amorphous In-Ga-Zn oxide (In:Ga:Zn = 1:3:6), Zn atom (bonded to 4 O at 1.91 to 2.01 Å), defect-free, quenched sample 7
functional: HSE06 on r2SCAN geometries
remark: such values missed their lab check; a learned potential made the glass
⁶⁷Zn NMR quadrupolar coupling parameter C_Q: -15.9 MHz